Simulation summary

PBEsol run on MoWGeSi₃ (space group Pm) finished: mean bond length at the Mo site for 10-fold coordination = 2.630 Å